DFT results

When La/Mo co-doped tetragonal ZrO$_{2}$ (P42/nmc) with 12.5% La and 6.25% Mo on the cation sites (σ = 0, single SQS configuration, Zr$_{26}$La$_{4}$Mo$_{2}$O$_{64}$) is calculated with r2SCAN+rVV10 (remark: the tetragonal cell is distorted, and is tetragonal only on average), the crystallographic density is 6.090 g/cm^3 and the effective polar vibrational mode frequency is 207 cm⁻¹.

When Hf$_{0.5}$Zr$_{0.5}$O$_{2}$ with the monoclinic P21/c structure, Tm acceptors on 6.25% of the cation sublattice, O-site vacancies (1.56%) providing charge compensation (σ = 0, single SQS configuration, Hf$_{15}$Zr$_{15}$Tm$_{2}$O$_{63}$) is calculated with r2SCAN+rVV10, the crystallographic density is 7.983 g/cm^3 and the effective polar vibrational mode frequency is 346 cm⁻¹.

When randomly placed interstitial O atoms in CoSi [P213] (3.1 per 100 lattice sites, begun with parallel moments) is calculated with DFT-PBEsol, the volumetric mass density is 6.70 g/cm^3 and the ΔV/V$_{0}$ vs. the defect-free crystal with equal site count (uncertainty ≥ 0.5 percentage points) is 3.4 %.

When randomly distributed substitutional S on Al sites in Al$_{3}$Sc [Pm-3m, cubic] (concentration 4% on the aluminum sublattice, 2.9 per 100 sites overall) is calculated with DFT-PBEsol, the volumetric mass density is 3.10 g/cm^3 and the ΔV/V$_{0}$ vs. the defect-free crystal with equal site count (uncertainty ≥ 0.5 percentage points) is 0.0 %.